The reaction O(g) → O(surface) on dimerized Ge(100)-(2×1) surface with one Cl per dimer atom, after 0.8 O/nm² are adsorbed (cell area 1.28 nm²) was studied in r2SCAN+rVV10 (remark: this method missed its lab check on metals; a rebuilt layer, which a real surface needn't reach), where its mean ΔE_rxn from zero up to this coverage equals -5.46 eV. Within r²SCAN, an Ga atom inserted into amorphous Ta50Si20N30 (seeded in the largest open-volume sites and relaxed, site-averaged) (remark: this method missed its lab check; a learned potential made the glass; single hops understate the barrier to diffusion) is found to have a smallest single-jump activation barrier of 1.27 eV and an E_sol at the TS of the minimum-barrier hop (vs. bulk Ga) of 2.13 eV. Within r²SCAN, an O atom (neighbours Ga at 1.80 Å (which has 3 O), Ga at 1.81 Å (4 O); 3.23 Å from the defect) at an O vacancy holding one H (charge 0; as H on metal; the missing O was bonded to 2 In, 1 Ga and 1 Zn; nearest metals In at 2.0 Å, Zn at 2.2 Å, Ga at 2.4 Å, In at 2.9 Å and Ga at 3.5 Å) in amorphous multicomponent oxide with In, Ga and Zn cations in a mole ratio of 2:3:1 (remark: not checked against measurements; a learned potential made the glass; it may ionize in a larger cell; this form is never the stable one in HSE06) is found to have a ¹⁷O isotropic hyperfine coupling constant of -29.6 MHz, a ¹⁷O hyperfine coupling A_xx (smallest-magnitude principal value) of -19.4 MHz, a principal value of A(¹⁷O) with the second-largest magnitude of -19.6 MHz and a principal ¹⁷O hyperfine coupling constant of largest magnitude of -49.8 MHz. An N atom (in C9H24HfN3; bonded to 2 C and Hf) of reacted Hf(NEtMe)4 (split into C9H24HfN3 (on Al and N) and C3H8N (on Al)) on clean AlN(10-10) (0.59 nm⁻² coverage) was studied in r2SCAN ΔSCF on r2SCAN+rVV10 geometries (remark: its lab check passed, but had no case like this; other products may be lower), where its BE(N 1s) relative to E_vac of the surface prior to adsorption (single-line experimental calibration) equals 402.89 eV, its E_B(N 1s) − E_B(substrate N 1s) equals 1.78 eV, its N 1s initial-state shift vs. the substrate line equals 1.41 eV and its final-state contribution to the N 1s core-level shift relative to the substrate peak equals 0.37 eV. Within LAK on r2SCAN geometries, an O atom (bonded to 1 In, 1 Ga and 2 Zn; 2.89 Å from the defect) at an O vacancy (charge +2; the missing O was bonded to 1 In, 2 Ga and 1 Zn; nearest metals Zn at 2.2 Å, Ga at 2.3 Å, Ga at 2.4 Å, In at 2.5 Å and Zn at 3.4 Å) in amorphous multicomponent oxide with In, Ga and Zn cations in a mole ratio of 3:1:2 (remark: such values missed their lab check; a learned potential made the glass) is found to have a nuclear quadrupole coupling constant C_Q of ¹⁷O of -2.80 MHz. Within transition-state theory on ωB97M-V//r2SCAN+rVV10, the reaction O-Ta(NMe2)4* + O3 → O-Ta(NMe2)3(NMeCH2-OOOH)* (oxidant's insertion; following O-H* + Ta(NMe2)5 → O-Ta(NMe2)4* + HNMe2; the grafted Ta is bonded to one O of the surface) on silanol-terminated SiO2(101) in the α-cristobalite structure, α_OH = 4.9 OH/nm² (single silanols only) (surface supercell of 1.63 nm²) (remark: not checked against measurements; a higher saddle may lie on the way; a spin crossing wasn't calculated; an electron probably moves on adsorption; one determinant describes ozone poorly; the surface has already gained unpaired spins) is found to have a log₁₀ of the first-order rate constant for reaction from the adsorbed state, in s⁻¹, at 100 °C of 2.9, a log₁₀ of the first-order rate constant for reaction from the adsorbed state, in s⁻¹, at 200 °C of 4.8, a log₁₀ of the first-order rate constant for reaction from the adsorbed state, in s⁻¹, at 300 °C of 6.0 and a log₁₀ of the first-order rate constant for reaction from the adsorbed state, in s⁻¹, at 400 °C of 6.8. the dangling orbital on indium coordinated by two P and one O in the vicinity of the interface that Al2O3 forms with the In-terminated (001) surface of InP (0.5 Å into the InP from interface 1, the upper cation-terminated (001) face of InP against Al2O3, total charge 0, reaction: In• + HCl → In-Cl + H) was studied in HISS (remark: one path at one site in one model; not checked against measurements), where its E(separated products) − E(separated reactants) equals 0.57 eV. The reaction Ga(OCH3)2* + F* + CH3OH(g) → Ga(OCH3)3* + HF(g) at a top Ga atom (originally bonded to 3 N and 3 F) on GaN(0001) with F:Ga(top) = 3:4 (cell area 1.40 nm²) was studied in HSE06-D3(BJ)//r2SCAN+rVV10 (remark: not checked against measurements; a state may be metastable; the polar slab has an unscreened field), where its reaction energy ΔE for taking up the ligand equals -0.10 eV. Within r2SCAN ΔSCF on HSE06 geometries, an O atom (bonded to 2 Si at 1.62 to 1.63 Å with an angle of 149°; 2.7 Å from the defect's centre; at the Si0.75Ge0.25/SiO2 interface at the channel's lower face) at a Si dangling bond (backed by two Ge and one O) with added CH3 (charge 0; 1.1 Å into the amorphous SiO2 from the Si0.75Ge0.25/SiO2 interface at the channel's lower face) in a stack of HfO2/SiO2 on Si0.75Ge0.25(001) strained to Si (remark: atoms' shifts narrowly missed their lab check; one small model of the interface; the alloy is an ordered stand-in) is found to have a XPS binding-energy shift of O 1s from the same atom's defect-free value of -0.11 eV. Ge on As's site at the As core of the perfect 60° dislocation in gallium(III) arsenide (GaAs) in F-43m, #216 (Burgers vector 1/2⟨110⟩, line along ⟨110⟩, glide plane (111), core structure: glide set, with a 5/7 ring and a single period, one defect per 16.0 Å of line) was studied in r²SCAN (remark: this method missed its lab check in Si; includes the potential of a charged line, which depends on the cell), where its dislocation binding energy with the Fermi level at the middle of the band gap, positive if attractive, defect charge -1 in the bulk and +1 at the dislocation core equals 0.64 eV and its defect–dislocation interaction energy at defect charge q = -1, with attraction counted as positive equals 0.23 eV. An O atom (bonded to 1 In and 2 Ga; 3.69 Å from the defect) at interstitial H (charge +1; as a hydroxyl; nearest metals Ga at 2.3 Å, Ga at 2.4 Å, Ga at 2.7 Å, Ga at 2.8 Å and In at 2.9 Å) in amorphous In-Ga oxide (In:Ga = 1:1) was studied in HSE06 on r2SCAN geometries (remark: such values missed their lab check; a learned potential made the glass), where its nuclear quadrupole coupling constant C_Q of ¹⁷O equals 5.55 MHz. Within DD-RSH-CAM, Cd-site Pt (Pt_Cd) in wurtzite cadmium(II) sulfide is found to have an emission bandwidth at 300 K for electron capture by a center of charge +1 of 0.36 eV.